Compound & Symmetry & Case & Functional & Remark & Result \\
\hline
gaseous SnCl3(NEt2) & - & name: trichloro(diethylamido)tin & B2GP-PLYP-D3(BJ)//ωB97X-D3(BJ) & not checked against measurements; the ion is at best metastable & adiabatic ionization energy 8.14 eV \\
gaseous FeCp(SiH3) & - & name: (cyclopentadienyl)(silyl)iron & ωB97M-V//ωB97X-D3(BJ) & not checked against measurements & adiabatic ionization energy (the cation is rearranged) 7.16 eV \\
Ru & P63/mmc & cleavage through a sheet of interstitial H in the (0001) plane, 31.58 H per nm² or 2 per primitive cell of the plane, neutral cell, cut between atomic planes 2.13 Å apart & PBEsol on rescaled r2SCAN geometries & - & change in the relaxed work of separation per H atom (its segregation energy from the crystal to the new surface, negative if it embrittles) -0.91 eV; relative change in the relaxed work of separation (from the pure crystal's) -77.2 % \\
Si(100)-(2×1), with one OH and one H on each dimer, and every OH on the same side of the row & - & reaction O-H* + SiCl4 → O-SiCl3* + HCl (first ligand exchange), 1.18 nm² cell & rev-vdW-DF2//r2SCAN+rVV10 & not checked against measurements & adsorption energy before reaction (negative if bound) -0.36 eV; reaction energy (from the separated reactants to the separated products) -0.52 eV; reaction energy (from the separated reactants to the adsorbed products, before desorption) -0.72 eV; desorption energy of the gaseous product 0.20 eV \\
Al(CH2CHCH2)Cl2* on Al/Co-terminated CoAl(110) & - & - & RPBE//rev-vdW-DF2 & the same calculation in rev-vdW-DF2 missed its lab check; some starts fell apart, so it may be short-lived & adsorption energy (negative if bound) -1.50 eV; formation energy (against Al(s), CH4(g), HCl(g) and H2(g)) 0.15 eV \\
gaseous ReOBr & - & name: bromooxorhenium & ωB97M-V without VV10//ωB97X-D3(BJ) & - & dipole moment 1.52 D \\
gas-phase dissociative ionization e⁻ + Ti(C5Me5)(OMe) → Ti(C5Me5)⁺ + OCH3 + 2 e⁻ & - & - & r2SCAN-D4//ωB97X-D3(BJ) & not checked against measurements & thermochemical threshold energy at 0 K 9.99 eV \\
gaseous ZnMe(hfac) & - & name: (hexafluoroacetylacetonato)(methyl)zinc & binary-encounter-Bethe (BEB) theory on Hartree-Fock orbitals with an ωB97M-V threshold & not checked against measurements & electron-impact ionization rate coefficient (Maxwellian electrons, kT = 2 eV) 2e-16 m³/s; electron-impact ionization rate coefficient (Maxwellian electrons, kT = 3 eV) 1.8e-15 m³/s; electron-impact ionization rate coefficient (Maxwellian electrons, kT = 5 eV) 1.4e-14 m³/s; electron-impact ionization rate coefficient (Maxwellian electrons, kT = 10 eV) 9.2e-14 m³/s \\
gaseous WS2⁺ & - & cation of: tungsten disulfide & ωB97M-V//ωB97X-D3(BJ) & - & ground-state spin multiplicity 2 \\
SiI2(a) → SiI(a) + I(a) on the Mo(111) facet & - & - & harmonic transition-state theory on r2SCAN+rVV10//rev-vdW-DF2 & the same calculation in rev-vdW-DF2 missed its lab check on barriers; the path may rise further; only an estimate, as no saddle converged; a reactant or product has no intact minimum; further bonds break past the saddle & log10 of the forward rate constant in s⁻¹ (200 °C) 12.2; log10 of the forward rate constant in s⁻¹ (300 °C) 12.2; log10 of the forward rate constant in s⁻¹ (400 °C) 12.2; log10 of the reaction probability per collision from the gas (300 °C) 0.0 \\
gaseous MnO2 & - & name: manganese dioxide & ωB97M-V//ωB97X-D3(BJ) & the double hybrid and the other functionals disagree; spin-contaminated & vertical ionization energy 10.46 eV \\
wurtzite ZnO with Ca on 4.17% of the cation sites & - & stress-free, one quasi-random Zn46Ca2O48 cell & r2SCAN+rVV10 & - & mean Bader charge of Zn 1.29 e; mean Bader charge of Ca 1.54 e; mean Bader charge of O -1.30 e \\
bcc W Σ7(321)[-111] symmetric tilt GB with P solute & - & interstitially segregated, 2.66 solute atoms per square nanometre & LAK + Landauer transport & the same calculation in r2SCAN missed its lab check on pure metals' clean boundaries; may not be converged & specific resistance added to the clean boundary's 0.81 fΩ m²; specific resistance 2.19 fΩ m²; mean electron reflection probability 61.3 %; Landauer conductance per area 0.2803 ×10¹⁵ S/m² \\
CH2CHCH adsorbed on Si-terminated NiSi2(111) & - & - & optB88-vdW//rev-vdW-DF2 & the same calculation in rev-vdW-DF2 missed its lab check & formation energy (against CH4(g) and H2(g)) 2.64 eV \\
corundum (alumina) & - & germanium replacing aluminum (Ge_Al) & G₀W₀@r2SCAN + r2SCAN relaxation energies & the host's gap may be too narrow; not converged with the cell's size; not checked against measurements & transition level above valence band (+1/-1) 6.39 eV \\
gas-phase abstraction MoH2Cp2 + OH → MoHCp2 + H2O & - & - & ωB97X-D3(BJ) & - & reaction entropy at 298 K and 1 bar 15.6 J/(mol K); zero-point contribution to the reaction enthalpy 8.0 kJ/mol \\
Os3ScB4 & Cmcm, no. 63 & crystal structure from r2SCAN, cell edges a, c, b in order of increasing length & LAK + Boltzmann transport with a constant relaxation time & the same calculation in r2SCAN missed its lab check on Hall coefficients for a constant mean free path; the mean Hall coefficient's sign depends on the scattering that is assumed; so anisotropic that a polycrystal's value can lie far from the mean; numerically unsure, as it hardly conducts in one direction & ordinary weak-field Hall coefficient at 295 K (negative if electron-like) (field along a) 3.68 ×10⁻¹⁰ m³/C; ordinary weak-field Hall coefficient at 295 K (negative if electron-like) (field along b) -1.86 ×10⁻¹⁰ m³/C; ordinary weak-field Hall coefficient at 295 K (negative if electron-like) (field along c) -10.9 ×10⁻¹⁰ m³/C; ordinary weak-field Hall coefficient at 295 K (negative if electron-like) (averaged over directions) -3.03 ×10⁻¹⁰ m³/C \\
(0001)-oriented β-Si3N4 with 6.0 NH2 and 6.0 NH surface species per nm² & - & band of the umbrella of CH3 bonded to C (mixed with the wag of CH2 bonded to C and N; 4 modes per cell) at the reacting site after the step N-H* + Hf(NEtMe)4 → N-Hf(NEtMe)3* + HNEtMe, in-plane cell area of 1.5 nm² & GGA-PBEsol & not checked against measurements; the product may have lower forms & infrared intensity (per cell, field normal to the surface) 14 km/mol \\
initially clean (100) surface of MgO after 2.8 O per nm² have each been replaced by 2 Cl & - & surface area of 1.41 nm² per cell & r2SCAN+rVV10 & a rebuilt layer, which a real surface needn't reach & highest occupied level of the slab's upper half (relative to vacuum) -7.36 eV; lowest unoccupied level of the slab's upper half (relative to vacuum) -2.39 eV \\
CH3OH* → CH3* + OH* on the Ni/Si-terminated NiSi(010) surface (b < a < c) & - & - & harmonic transition-state theory on r2SCAN+rVV10//rev-vdW-DF2 & the same calculation in rev-vdW-DF2 missed its lab check on barriers & log10 of the forward rate constant in s⁻¹ (200 °C) 3.5; log10 of the forward rate constant in s⁻¹ (300 °C) 5.4; log10 of the forward rate constant in s⁻¹ (400 °C) 6.7; log10 of the backward rate constant in s⁻¹ (300 °C, per site at unit coverages) -12.5; log10 of the reaction probability per collision from the gas (300 °C) -2.0 \\
freestanding (10-10)-oriented film of wurtzite AlN (P63mc, 6 cation layers thick) & - & 2×1 supercell, 3 H2O adsorbed on each surface per 31 Å² cell & one-shot HSE06 on r2SCAN+rVV10 orbitals and geometries & the same calculation in r2SCAN+rVV10 missed its lab check & surface energy (mean of both faces, relative to the crystal and free H2O at 0 K) -1.50 J/m²; energy change from the bare film (per H2O taken up, negative if favorable) -2.477 eV \\
amorphous indium zinc oxide with an atomic In:Zn ratio of 2:1 & - & interstitial H (charge +1) & r2SCAN meta-GGA & not checked against measurements; a learned potential made the glass; without the cell's charged background, about 0.2 eV higher per unit of positive charge; with the core hole its sign may differ; some sites include a lasting rearrangement of the glass & initial-state O 1s binding-energy shift (averaged over the O other than a hydroxyl's within 4 Å of the defect, relative to the same atoms without it, mean over 8 sites) 0.05 eV; initial-state O 1s binding-energy shift (averaged over the O other than a hydroxyl's within 4 Å of the defect, relative to the same atoms without it, lowest of 8 sites) -0.06 eV; initial-state O 1s binding-energy shift (averaged over the O other than a hydroxyl's within 4 Å of the defect, relative to the same atoms without it, highest of 8 sites) 0.15 eV \\
polar Pca2₁ phase of HfO2 with 12.5 cat.% Gd and compensating vacancies on 3.12% of O sites & - & (111) layer strained biaxially by +2%, random alloy modelled by a single Hf28Gd4O62 SQS, no domain walls, long axis as 1 and polarization direction as 3, fluorite taken as the nonpolar reference & r2SCAN+rVV10 & not checked against measurements; functionals disagree widely & piezoelectric constant e33 -0.93 C/m² \\
clean (110) surface of RuAl & - & Cl atom (bonded to W, and to Ru of the surface; Cl-W 2.32 Å, Cl-surface Ru 2.41 Å) of intact adsorbed WOCl4, at a coverage of 1.00/nm² & r2SCAN on r2SCAN+rVV10 geometries & at best metastable, as a reacted form is lower & Bader charge of Cl (ground state) -0.47 e; Bader charge of Cl (with the core hole, counting its charge) -0.01 e; adsorbate's gain of Bader electrons with the core hole (which overstates the charge transfer) 0.72 \\
gas-phase dissociation MoCl5(NHMe)⁻ → MoCl4(NHMe) + Cl⁻ & - & - & ωB97M-V//ωB97X-D3(BJ) & not checked against measurements; far from the other functionals & dissociation energy at 0 K 2.00 eV \\
a-InGaZnO4 (low density, 5.53 g/cc) & - & Ga atom (bonded to 4 O; 3.51 Å from the defect) at interstitial H (charge -1; as H on metal; nearest metals In at 1.8 Å, In at 2.3 Å, Ga at 3.2 Å, Zn at 3.5 Å and Ga at 3.5 Å) & HSE06 on r2SCAN geometries & such values missed their lab check; a learned potential made the glass; usually not the lowest form at this charge & quadrupole coupling C_Q of ⁷¹Ga 15.1 MHz \\
hydroxylated monoclinic HfO2(-111), with 2.3 terminal OH and 2.3 bridging OH per nm² & - & C atom (in C5H13O2Si; bonded to 2 H and 2 C) of the adsorbed product of the step O-H* + Si(nPr)(OMe)3 → O-Si(nPr)(OMe)2* + MeOH, coverage 0.76 per nm² & PBEsol ΔSCF on r2SCAN+rVV10 geometries & its lab check passed, but had no case like this; the product may have lower forms & core-level C 1s binding energy (from the vacuum level of the adsorbate-free surface, calibrated to one measured line) 289.74 eV \\
gaseous FeBr2⁺ & - & sextet, cation of: iron dibromide & ωB97X-D3(BJ) & - & Hirshfeld charge on the Fe atom 0.74 e; Hirshfeld charge on each Br atom 0.13 e; Hirshfeld spin population on the Fe atom 4.02; Hirshfeld spin population on each Br atom 0.49 \\
4H-silicon carbide & - & lanthanum replacing carbon (La_C), 4H phase, La displaced from the C h site on relaxation, -1 charge state, 1×10²⁰ defects per cm³, without scattering by free carriers, isotropic average & PBEsol (partly with r2SCAN force constants) + T-matrix and Boltzmann transport & the same calculation in r2SCAN missed its lab check on dopants that give free carriers; the defect's scattering is probably a little low; from a small supercell, whose images affect the defect strongly & lattice thermal conductivity at 300 K (with only the defect's force-constant change) 170 W/(m K) \\
silver-containing Σ = 3 (111)[1-10] symmetrical tilt (coherent twin) boundary in face-centred cubic Cu & - & on Cu sites, solute coverage 3.01 atoms/nm² & r2SCAN + Landauer transport & this method missed its lab check on pure metals' clean boundaries; the solute hardly binds there; the solute's site lies off the boundary plane; may not be converged & specific resistance added to the clean boundary's 0.0294 fΩ m²; specific resistance 0.0545 fΩ m²; mean electron reflection probability 5.73 %; Landauer conductance per area 1.052 ×10¹⁵ S/m² \\
gas-phase reaction Si(NMe2)2(OH)2 → Si(NMe2)2(OH) + OH & - & - & a collision-limit estimate on CCSD(T)//PBE0-D3(BJ) & not checked against measurements & log10 of an upper bound on the high-pressure rate constant in s⁻¹ (200 °C) -43.5; log10 of an upper bound on the high-pressure rate constant in s⁻¹ (300 °C) -32.6; log10 of an upper bound on the high-pressure rate constant in s⁻¹ (400 °C) -25.0 \\
In-Ga-Zn oxide (amorphous, 1:1:4 metal atomic ratio) & - & Zn atom (bonded to 4 O; 3.28 Å from the defect) at an O vacancy (charge 0; the missing O was bonded to 1 In, 1 Ga and 1 Zn; nearest metals In at 1.9 Å, Zn at 2.0 Å, Ga at 2.0 Å, Zn at 3.2 Å and Zn at 3.3 Å) & HSE06 on r2SCAN geometries & such values missed their lab check; a learned potential made the glass; it may ionize in a larger cell; the sign means little, as η is near 1 & quadrupole coupling C_Q of ⁶⁷Zn 15.8 MHz \\